1. low-density amorphous InGaZnO4 (5.24 g/cm³), O atom (bonded to 1 In, 1 Ga and 1 Zn; 3.19 Å from the defect) at an O vacancy (charge +2; the missing O was bonded to 1 In and 2 Ga; nearest metals Ga at 1.9 Å, Ga at 2.2 Å, In at 2.7 Å, Ga at 3.2 Å and Zn at 3.5 Å): r2SCAN (remark: not checked against measurements; a learned potential made the glass; without the cell's charged background, about 0.2 eV higher per unit of positive charge; with the core hole its sign may differ) O 1s XPS binding energy shift (initial-state approximation) referenced to the mean of all O sites in the defect-free film -0.06 eV, O 1s binding energy shift in the initial-state approximation, relative to the same atom without the defect 0.06 eV